Q: What does DD-PBE0 on HSE06 geometries give for the (H_i–Mg_Ga) defect complex in gallium arsenide (charge -1, spin 1/2, about Cs symmetry, nucleus: As with 4 Ga at 2.44 to 2.46 Å, 5.73 Å from the atom with the most spin) (remark: this charge is never the stable one; not fully relaxed; the isotropic part lacks core polarization)?
A: The A_iso(⁷⁵As) is 209 MHz and the ⁷⁵As anisotropic HFCC (A∥ − A_iso)/2 is 15.3 MHz.

Task: estimate the HSE06 ΔSCF on r2SCAN+rVV10 geometries result for a surface Hf atom (bonded to 6 O, and to N of the adsorbate; 3.2 Å below the adsorbate-free surface's top heavy atom) beside intact adsorbed MeNH2 on amorphous HfO2 with 6.7 OH per nm² (coverage 0.84 per nm²) (remark: its lab check passed, but had no case like this; one small patch, and a learned potential made the glass; less sure for a transition metal in a compound).
Answer: Hf 4f7/2 chemical shift referenced to the substrate's own Hf 4f7/2 line 0.23 eV

Task: estimate the RPBE//rev-vdW-DF2 result for the reaction CO2* → CO* + O* on Ir(111) precovered with 7.8 CO per nm² (1.03 nm² cell) (remark: the layer rearranges into a higher form than its reference, and a lower one may exist; the reactant is unbound in this method, so this means little).
Answer: Ea from the adsorbed reactant 1.82 eV

Q: What does r2SCAN+rVV10 give for a C atom (in a molecule with no bond to the surface; bonded to 3 H and C; one of 2 alike) of intact adsorbed HNEt2 on (101) face of alpha-cristobalite SiO2 carrying 4.9 hydroxyls per square nanometre as single silanols (coverage 0.61 per nm²) (remark: at best metastable, as a reacted form is lower)?
A: The C-H bond distance is 1.09 Å, the bonded C–C distance is 1.51 Å and the vertical distance above the highest heavy atom of the adsorbate-free surface is 2.0 Å.